DFT results

zinc blende SnGe, at 1.5 GPa by GFN1-xTB (tight binding) (remark: without LO-TO splitting) => highest zone-center phonon frequency 237 cm-1